Simulation summary

PBEsol on HSE06 geometries run on 4H-SiC, vanadium atom occupying a silicon lattice site adjacent to a fluorine atom occupying a carbon lattice site, 4H polytype, charge +2, spin 1, on the hexagonal site of C and the quasi-cubic site of Si, about C1 symmetry, nucleus: Si with 4 C at 1.86 to 1.89 Å, 3.09 Å from the atom with the most spin (remark: the isotropic part lacks core polarization) finished: ²⁹Si Fermi contact term = -19.0 MHz, axial component b of the ²⁹Si hyperfine tensor (A∥ = a + 2b) = -0.96 MHz